Simulation summary

tetragonal W2TaAl (P42/mmc) by PET-OMAD-S (machine-learned potential) → atomic volume 16 A^3/atom
orthorhombic ZrTiNbN3 (Imm2) by MACE-MPA-0 (machine-learned potential) → bulk modulus B0 267 GPa
rhombohedral In4GaP3As2 (R3m) by HISS+SOC → calculated VBM–CBM gap 0.9 eV
monoclinic Na2YBiTe3Se (Pm), +2% biaxial strain in (010), no Poisson relaxation by optB86b-vdW → calculated VBM–CBM gap 1.5 eV
HfSnS2Te2 (P3m1) by optPBE-vdW → calculated VBM–CBM gap 0.0 eV
monoclinic Hg2OTe (Cm) by MACE-MPA-0 (machine-learned potential) → Hill-averaged shear modulus GH 9.25 GPa, E_Hill 25.88 GPa, frequency of the highest optical mode at Γ in the computed cell 373.4 1/cm, ν_VRH 0.400, longitudinal wave speed cL in a polycrystal 2.511 km/s, transverse wave speed cT in a polycrystalline solid 1.027 km/s
rhombohedral B4N2PAs (R3m), +2.4% [11-20] uniaxial strain by DFT-r2SCAN → unit-cell edge length c 28.96 Å, D_calc 3.923 g cm⁻³, nearest-neighbor distance averaged over all atoms 1.700 Å, shortest center-to-vertex distance in the As coordination polyhedron 1.906 Å, longest As–X distance (X = first-shell neighbor) 2.052 Å, average lateral strain -0.458 %
hexagonal CsLiS (P-6m2) by DFT (LDA) → average electron effective mass 0.32 m₀
YNi2GeP (I4mm) by AM05 → density of states N(E) averaged over approximately EF ± 0.2 eV 0.445 states/eV per atom
HgMg3STe3 (C2), on the lattice of HgMn3STe3 by DFT-PBEsol → nearest-neighbor distance averaged over all atoms 2.542 Å, average distance from the Mg site to its first coordination shell 2.563 Å
Ba2IrO4 (I4/mmm), -1.5% uniaxial strain along [110], other dimensions held by DFT-r2SCAN (remark: without LO-TO splitting) → ω_max(Γ) 592 1/cm
hexagonal BaRh3Ge2 (P6/mmm) by SOGGA → atomic volume 18 A^3/atom